DFT results

PBE0-D3(BJ)/SMD//B3LYP-D4 run on Si–C bond cleavage by aqueous F⁻ in the low-k organosilicate cluster model Si(OH)₃-CH₃, with 2 extra explicit water molecules and 1 M etchant, via an associative route (remark: this method missed its lab check) finished: reactant-complex free energy at 25 °C, referenced to the free reactants = -2.7 kJ/mol, free energy of the Si–F bond-forming transition state TS1 relative to the isolated reactants at 25 °C = 50.3 kJ/mol, Gibbs free energy change for forming the intermediate adduct from the separated reactants at 25 °C = 35.4 kJ/mol, Gibbs energy of the Si–C cleavage/H-transfer transition state (TS2) at 25 °C measured from the reactants at infinite separation = 143.2 kJ/mol, Gibbs free energy change from the separated reactants to the product complex at 25 °C = -61.6 kJ/mol
r2SCAN run on amorphous In-Ga oxide (In:Ga = 2:1), Ga atom (bonded to 4 O; 2.96 Å from the defect) at an O vacancy holding two H (charge 0; as two H on metals; the missing O was bonded to 2 In and 2 Ga; nearest metals Ga at 2.0 Å, Ga at 2.0 Å, In at 2.6 Å, In at 2.6 Å and Ga at 3.5 Å) (remark: not checked against measurements; a learned potential made the glass; with the core hole its sign may differ) finished: ΔEB(Ga 1s, initial state) with respect to the pristine-film Ga average = -0.26 eV, initial-state ΔBE(Ga 1s) vs. the same atom without the defect = -0.16 eV